Calculated properties

rMS-RPBEl gives the (100) surface of CrAu8Ag2 in P-1 (9.8 Å film) (remark: not the ground state) an electron work function of 4.73 eV.